* Hf1 Nb1 O6 Pb1 Sr1 [F-43m, cubic], biaxially strained by -1% in the (001) plane: PBEsol volume 13 Å³/atom